Within HSE06 + spin-orbit coupling, the Al0.5625Ga0.4375As0.1875P0.8125/Al0.3125Ga0.6875As0.25P0.75 heterojunction, pseudomorphic on GaP(001) is found to have a conduction band offset (Al0.3125Ga0.6875As0.25P0.75 relative to Al0.5625Ga0.4375As0.1875P0.8125) of 0.142 eV, a valence band offset (Al0.5625Ga0.4375As0.1875P0.8125 relative to Al0.3125Ga0.6875As0.25P0.75) of -0.194 eV, a calculated band gap of Al0.5625Ga0.4375As0.1875P0.8125 of 2.044 eV and a calculated band gap of Al0.3125Ga0.6875As0.25P0.75 of 1.993 eV.
Within HSE06 + spin-orbit coupling, the Si0.25Ge0.71875Sn0.03125/Si0.0625Ge0.9375 heterojunction, pseudomorphic on Ge(001) is found to have a conduction band offset (Si0.0625Ge0.9375 relative to Si0.25Ge0.71875Sn0.03125) of 0.032 eV, a valence band offset (Si0.25Ge0.71875Sn0.03125 relative to Si0.0625Ge0.9375) of -0.080 eV, a calculated band gap of Si0.25Ge0.71875Sn0.03125 of 0.809 eV and a calculated band gap of Si0.0625Ge0.9375 of 0.760 eV.
Within HSE06 + spin-orbit coupling, the In0.1875Ga0.8125P/In0.375Ga0.625P heterojunction, pseudomorphic on GaAs(110) is found to have a conduction band offset (In0.375Ga0.625P relative to In0.1875Ga0.8125P) of -0.035 eV, a valence band offset (In0.1875Ga0.8125P relative to In0.375Ga0.625P) of 0.059 eV, a calculated band gap of In0.1875Ga0.8125P of 1.911 eV and a calculated band gap of In0.375Ga0.625P of 1.935 eV.
the Si0.21875Ge0.71875Sn0.0625/Ge heterojunction, pseudomorphic on Ge(001) was studied in HSE06 + spin-orbit coupling, where its conduction band offset (Ge relative to Si0.21875Ge0.71875Sn0.0625) equals -0.051 eV, its valence band offset (Si0.21875Ge0.71875Sn0.0625 relative to Ge) equals -0.088 eV, its calculated band gap of Si0.21875Ge0.71875Sn0.0625 equals 0.854 eV and its calculated band gap of Ge equals 0.716 eV.